[ωB97M-V//ωB97X-D3(BJ)] gas-phase dissociation TeMe(NCO)⁺ → Te(NCO)⁺ + CH3 (remark: not checked against measurements): dissociation energy at 0 K = 2.78 eV